We ran DFT-r2SCAN on Ru2TaTi in P4/mmm and found that its lowest optical phonon at the zone centre (negative if imaginary) is 131.4 cm⁻¹.

We ran PET-MAD-S 1.6 (machine-learned potential) on LiCdPtSn in F-43m (on the lattice of LiMgPtSn) and found that its lowest optical phonon at the zone centre (negative if imaginary) is 127.4 cm⁻¹.

We ran PET-OMAD-S (machine-learned potential) on ordered Ba0.5Ca0.5AuSi in Pmm2 and found that its lowest optical phonon at the zone centre (negative if imaginary) is 59.51 cm⁻¹.

We ran MACE-MPA-0 (machine-learned potential) on WTeO6 in P4/mmm and found that its lowest optical phonon at the zone centre (negative if imaginary) is 34.03 cm⁻¹.